{"formula": "diamond cubic Si", "sg": "Fd-3m", "case": "Se on Si's site next to a vacancy of Si, charge 0, spin 1, about C3v symmetry", "xc": "DD-PBE0 on HSE06 geometries", "remark": "the ground state is unsure", "net spin on all the Se atoms [electrons]": 0.02, "net spin on all the Si atoms [electrons]": 1.98}